Calculated properties

* amorphous SiO2 surface with 4.1 fluorine atoms per square nanometer, etch step (*O)2SiF2 + HCl(g) → (*O)SiClF2 + *OH (HCl breaking the Si-O back bond; once the site has reacted with 1 HF), attack on the 1.60 Å bond of the Si with pre-reaction bonds to F (1.56, 1.57 Å) and O (1.60, 1.60 Å), in a cell of 1.45 nm²: HSE06-D3(BJ)//r2SCAN+rVV10 (remark: r2SCAN+rVV10 missed its lab check on barriers; one patch of a glass that a learned potential made; one site of one small amorphous model; the surface is metastable, as it has a lower form) reaction barrier measured from the adsorbed initial state 1.36 eV, relative TS energy (separated reactants = 0) 1.10 eV, reverse barrier 0.96 eV, overall activation barrier ΔE‡ (largest uphill difference between any state and a subsequent one) 1.36 eV
* monoclinic HfO2 [P2_1/c, monoclinic], silicon-lanthanum pair (Si_Hf–La_Hf), charge 0, spin 1/2, about C1 symmetry, nucleus: Hf with 7 O at 2.04 to 2.23 Å, 2.17 Å from the atom with the most spin: HSE06 hybrid DFT (remark: a lower, rearranged state exists; the isotropic part lacks core polarization) ¹⁷⁷Hf Fermi contact hyperfine interaction -10.1 MHz, ¹⁷⁷Hf anisotropic hyperfine parameter b (A∥ = a + 2b) -0.52 MHz
* amorphous 5:1:6 indium-gallium-zinc oxide, Zn atom (bonded to 4 O; 2.93 Å from the defect) at interstitial H (charge -1; as a hydroxyl; nearest metals In at 2.6 Å, In at 2.6 Å, In at 2.6 Å, Ga at 2.7 Å and Zn at 2.9 Å): HSE06 on r2SCAN geometries (remark: such values missed their lab check; a learned potential made the glass; it may ionize in a larger cell; metals trap two of the electrons, and in HSE06 such forms are almost never as stable as charge +1; includes a lasting rearrangement of the glass) nuclear quadrupole coupling constant C_Q of ⁶⁷Zn 25.8 MHz
* cubic BN [F-43m, cubic], magnesium-carbon pair (Mg_B–C_B), charge +1, spin 1/2, about Cs symmetry, nucleus: N with 4 B at 1.55 to 1.57 Å, 2.33 Å from the atom with the most spin: PBEsol on HSE06 geometries ¹⁴N Fermi contact hyperfine constant 2.72 MHz, axial part b of the ¹⁴N hyperfine interaction (A∥ = a_iso + 2b) 3.04 MHz, quadrupolar coupling constant C_Q for nitrogen-14 0.39 MHz, spin-up minus spin-down electron count in the atom's Voronoi cell 0.048 electrons
* diamond cubic Si [Fd-3m], Sb on Si's site next to Se on Si's site, charge 0, spin 1/2, about C3v symmetry, nucleus: Si with 4 Si at 2.35 to 2.36 Å, 3.86 Å from the atom with the most spin, mean of 3 alike: HSE06 hybrid DFT (remark: probably depends on the cell's size; the isotropic part lacks core polarization) Fermi-contact hyperfine coupling a for silicon-29 -14.6 MHz, anisotropic part b of the silicon-29 hyperfine interaction (where A∥ = a + 2b) -0.79 MHz
* β-Ga2O3 [C2/m, monoclinic], tungsten incorporated on the gallium sublattice, charge 0, spin 3/2, on the Ga site with 6 O at a mean 2.00 Å, about Cs symmetry, nucleus: Ga with 4 O at 1.83 to 1.86 Å, 3.36 Å from the atom with the most spin, mean of 2 alike: HSE06 hybrid DFT ⁶⁹Ga quadrupole coupling constant 14.6 MHz, EFG asymmetry (V_xx − V_yy)/V_zz 0.82, spin-up minus spin-down electron count in the atom's Voronoi cell 0.006 electrons, local s-channel spin population (PAW-sphere projection) 0.004 electrons, atomic p spin population ρ_p (PAW sphere) 0.003 electrons, d-projected spin magnetization within the atom's PAW sphere 0.001 electrons
* α-Al2O3 [R-3c], La on Al's site next to Zr on Al's site, charge +1, atom: Zr with 6 O at 2.01 to 2.09 Å, part of the defect: r2SCAN ΔSCF (remark: such values missed their lab check, which had only other elements) Zr 3d XPS chemical shift vs. Zr on the Al site (q = +1) -0.33 eV, Zr 3d BE shift due to initial-state effects, relative to the Zr-on-Al defect at q = +1 -0.35 eV, final-state contribution to the Zr 3d core-level shift relative to Zr on the Al site in charge state +1 0.02 eV
* clean (111) surface of iridium, band of the antisymmetric B-F stretch of F bonded to B (one mode per cell) at the reacting site before the step F* + BF2* → BF3 (earlier: BF3 dissociates at its bond to F), in-plane cell area of 1.0 nm²: rev-vdW-DF2 (remark: not checked against measurements) out-of-plane IR intensity per cell 0.0 km/mol
* bare (110) face of In0.5Ga0.5As, As atom (bonded to 3 H, and to Ga of the surface) of intact adsorbed AsH3, adsorbed at an areal density of 0.69/nm²: HSE06 ΔSCF on r2SCAN+rVV10 geometries (remark: its lab check passed, but had no case like this; the alloy is an ordered stand-in) binding energy offset of the arsenic 3d5/2 photoemission peak from the substrate's own peak 2.50 eV
* baddeleyite (O2Zr), nickel incorporated on the zirconium sublattice, charge -2, spin 1, about C1 symmetry, nucleus: O with 3 Zr at 2.11 to 2.22 Å and 1 Ni at 2.31 Å, 2.31 Å from the atom with the most spin: r2SCAN on HSE06 geometries (remark: in a test radical the isotropic part was over 25% off the all-electron value) isotropic ¹⁷O HFCC -12.1 MHz, anisotropic ¹⁷O hyperfine coupling constant b (A∥ = a + 2b) -2.74 MHz
* wurtzite AlN [P63mc], Hf on Al's site next to O on N's site, charge +1, spin 1/2, about C1 symmetry, nucleus: Al with 4 N at 1.88 to 1.90 Å, 5.32 Å from the atom with the most spin: HSE06 hybrid DFT (remark: the isotropic part lacks core polarization) a_iso(²⁷Al) 25.0 MHz, b(²⁷Al) = (A_∥ − A_iso)/2 1.67 MHz
* rearranged amorphous Si3N4 with NH2 and NH groups, one impact of a neutral 25 eV Cl atom, 0 K slab, normal-incidence trajectory whose line lies 1.12 Å from N 4.2 Å under the top and 0.41 Å from Si 5.2 Å under the top: r2SCAN molecular dynamics (remark: one trajectory, not a mean; a learned potential made the glass) end-of-run kinetic energy of the non-escaping atoms at t = 556 fs 3.48 eV, increase in potential energy at the end of the 556 fs run 3.86 eV, time-integrated power lost through damping to the surrounding solid at the end of the 556 fs trajectory 17.99 eV